Calculated properties

compound; symmetry; theory; result; measured
Au5 Cs1 Se3; Ibam, orthorhombic; DFT (PBE); magnetic moment per atom 0.00 μB per atom; -
AcSn2Br7; P21; r2SCAN+rVV10; "mass density 4.85 g/cm3; cohesive energy Ec 3.51 eV atom⁻¹"; -
Co2 Pd1 S3; P4_2/mmc, tetragonal; r2SCAN+rVV10; "mass density 4.96 g/cm3; E_hull (compound itself excluded from the hull) 25 meV atom⁻¹; cohesive energy Ec 4.41 eV atom⁻¹"; -
B2 Os5 Si1 W2; P4/mbm, tetragonal; DFT (PBE); magnetic moment per atom 0.00 μB per atom; -
petedunnite (CaZnSi2O6); C2/c; DFT (PBE); magnetic moment per atom 0.00 μB per atom; -
cuprite-type Ag2O; -; r2SCAN meta-GGA; "mass density 7.15 g/cm3; cohesive energy Ec 3.01 eV atom⁻¹"; density 7.14 g/cm³ (298 K), cohesive energy 849.32 kJ/mol (enthalpy of atomisation at 298 K)
F15 Mo2 W3; R-3m, rhombohedral; r2SCAN+U; calculated smallest direct gap 3.90 eV; -
C1 N2 Zn1; I-42d, tetragonal; r2SCANh; enthalpy of formation 0.22 eV atom⁻¹; -
Lu1 Rb1 Te2; R-3m, rhombohedral; DFT (PBE); calculated smallest direct gap 2.15 eV; -
Li6 O6 U1; R-3m, rhombohedral; r2SCAN meta-GGA; enthalpy of formation -2.57 eV atom⁻¹; -
Cu1 F6 Ni1 Tl2; P4/mmm, tetragonal; r2SCAN meta-GGA; calculated smallest direct gap 0.07 eV; -
Cd; P-3m1, trigonal; r2SCAN meta-GGA; "E_hull (compound itself excluded from the hull) 8 meV atom⁻¹; DOS at the Fermi level 0.31 per eV per atom"; -